Q: What does DFT (r2SCAN) give for Pb3Si3N8 [P-6] (+1.6% biaxial strain in the (0001) plane, other dimensions held)?
A: The strain-induced change in total energy is 4.927 meV per atom and the average in-plane normal stress (+ tensile, − compressive) is 3.868 GPa.

Q: What does DFT (r2SCAN) give for wurtzite-stannite MgCu2SiSe4?
A: The maximum first-shell bond length around silicon is 2.300 Å.

Task: estimate the DFT (r2SCAN) result for SrGeH6 [Fm-3m].
Answer: hole effective mass (harmonic mean over directions) 0.920 m0, Hill shear modulus 12.40 GPa, E_VRH 32.41 GPa, C11 71.08 GPa and C12 6.29 GPa

Q: What does PET-OMat-S (machine-learned potential) give for Nb4CoNi3Ge4 [I-42m]?
A: The wavenumber of the lowest-lying optical phonon at the Brillouin zone centre (negative if imaginary) is 109.0 1/cm.

Q: What does r²SCAN+D3(BJ) give for germanium(IV) oxide [Fm-3m]?
A: The crystal density is 6.518 g/cc, the average nearest-neighbor distance ⟨d_NN⟩ is 2.053 Å, the cell parameter a is 4.742 Å and the average of the 8 shortest interatomic distances from the Ge site is 2.053 Å.
When GeO2 (α, tetragonal, P42/mnm) is measured, the density is 6.239 g/cm³ (293 K).

Q: What does DFT-PBEsol give for Li2Cd2PSb [R3m]?
A: The cell parameter a is 4.486 Å, the c lattice constant is 21.98 Å, the crystal density is 5.092 g/cc and the average nearest-neighbor distance ⟨d_NN⟩ is 2.665 Å.

Task: estimate the DFT (LDA) result for PtI2Br [C2/c] (-2% biaxial strain in the (001) plane) (remark: doubtful: the gap is so narrow that the bands may be crossed or inverted).
Answer: computed band gap 0.04 eV

Task: estimate the DFT (r2SCAN) result for Ni5Ge [C2/m] (+2% biaxial strain in the (100) plane).
Answer: maximum first-shell bond length around nickel 2.572 Å and perpendicular strain ε_⊥ along the (100) normal -1.526 %

Task: estimate the DFT (r2SCAN) result for HfZrN2 [C2/m] (-1% biaxial strain in the (001) plane).
Answer: cell parameter a 13.88 Å, lattice parameter b 3.180 Å, c lattice constant 6.490 Å, crystal density 10.62 g/cc, average nearest-neighbor distance ⟨d_NN⟩ 2.230 Å and shortest N–neighbor distance in the first coordination shell 2.206 Å

Q: What does rVV10 give for C10H14O4Pt [P-1] (under biaxial strain of -1.6% in the (001) plane)?
A: The m_e* is 2.47 m0.

Task: estimate the DFT (r2SCAN) result for Cd2Ga2Sn3 [C2/c] (P-1 order with 75% unlike pairs).
Answer: formation energy 0.14 eV/atom

Q: What does DFT (r2SCAN) give for Mg4ZnS4Se [R3m]?
A: The hole effective mass (harmonic mean over directions) is 0.477 m0.